First-principles data

formula  symmetry  system  theory  remark  result
Ti3Ga2  R-3m  -  PET-OMat-S (machine-learned potential)  -  lowest zone-centre optic mode frequency (negative when imaginary) 125.2 cm-1
NaGeCl3  R3c  +1.5% (0001) biaxial strain  r2SCAN meta-GGA  -  lowest zone-centre optic mode frequency (negative when imaginary) 38.50 cm-1; orientationally averaged electronic relative permittivity ε_r,∞ 2.657; n_∞ (orientational average) 1.630; Δn (n_e − n_o) -0.036
Au4H4SeS3  Cm  -0.8% (100) biaxial strain  rVV10  -  lowest zone-centre optic mode frequency (negative when imaginary) 35.50 cm-1
GaZnY  P63mc  12 GPa  HSE06 hybrid DFT  -  lowest zone-centre optic mode frequency (negative when imaginary) 137.8 cm-1
InBa2SbO6  Fm-3m  -  r2SCAN meta-GGA  -  lowest zone-centre optic mode frequency (negative when imaginary) 59.56 cm-1
Cd2Fe  Cmcm  -  SevenNet-0 (machine-learned potential)  -  lowest zone-centre optic mode frequency (negative when imaginary) -60.48 cm-1
AlCuCo2  I4/mmm  -  HSE06 hybrid DFT  doubtful: the cell isn't fully relaxed  lowest zone-centre optic mode frequency (negative when imaginary) -937.4 cm-1
Fe2Co3Ge  P-3m1  -2% uniaxial strain along [0001]  MACE-MPA-0 (machine-learned potential)  -  lowest zone-centre optic mode frequency (negative when imaginary) 142.3 cm-1